Computed values

At the r2SCAN+rVV10 level, the AlF3(10−10)/Pt(111) interface (remark: this method failed a lab check: a work of adhesion's change between two substrates) shows a work of separation of 0.23 J/m², a work of adhesion (at most twice the metal's surface energy) of 0.23 J/m² and a contact angle of 153 degrees.
According to r2SCAN+rVV10, bilayer CrI3 (remark: this method failed a lab check: normal stiffness) has a normal stiffness of 37.8 GPa/nm.